When the (001) surface of Er5GeS4 (I4/m) is calculated with r2SCAN meta-GGA, the r2SCAN E$_{ads}$(NH$_3$, molecular) is -0.97 eV. When Zn2GeSiN4 (P21) is calculated with HSE06 hybrid DFT, the net magnetic moment μ is 0.00 Bohr magnetons per atom. When the sodium rhenium oxide NaRe$_2$O$_6$ (Fm$\bar{3}$m) is calculated with r2SCAN meta-GGA, the bulk modulus B$_0$ is 251 GPa. We ran G0W0 from r2SCAN (with r2SCAN's spin-orbit coupling added) on the barium zinc antimonide Ba$_2$ZnSb$_2$ (Ibam) and found that its calculated smallest direct gap from G0W0 with spin-orbit coupling is 1.01 eV and its calculated G0W0+SOC direct–fundamental gap difference is 0.24 eV. We ran r2SCAN+D4 on Bi$_3$SbS$_6$ (P2$_1$/m) and found that its D$_{calc}$ is 5.98 g cm⁻³ and its ΔE vs. competing phases is 30 meV/atom. When Lu$_3$Os$_2$Ga$_9$ intermetallic (Immm) is calculated with r2SCAN meta-GGA, the net magnetic moment μ is 0.00 Bohr magnetons per atom. When the barium thorium palladium phosphide BaThPd$_2$P$_2$ (P6$_3$/mmc) is calculated with r2SCAN meta-GGA, the net magnetic moment μ is 0.00 Bohr magnetons per atom. We ran r2SCAN meta-GGA on the (310) facet of zirconium copper germanide Zr$_4$CuGe (I422) and found that its work function φ is 3.76 eV. We ran r2SCAN+rVV10 on Sc$_2$Rh$_3$Au$_3$ intermetallic (P4mm) and found that its D$_{calc}$ is 12.85 g cm⁻³, its ΔE vs. competing phases is 9 meV/atom, its E$_{coh}$ is 5.36 eV atom⁻¹ and its DOS at the Fermi level is 0.73 per eV per atom. We ran r2SCAN meta-GGA on the (041) orthorhombic Ti$_2$NbAl surface and found that its surface energy σ is 2.21 J/m^2. We ran r2SCAN+rVV10 on a neutral Bi vacancy in Bi2O2Se (I4/mmm) (remark: unsure) and found that its vacancy-induced Δμ$_{tot}$ is 0.00 Bohr magnetons. When the barium molybdenum oxide Ba$_3$Mo$_2$O$_7$ (I4/mmm) is calculated with r2SCAN meta-GGA, the shear modulus is 67 GPa and the modulus of elasticity in tension is 172 GPa.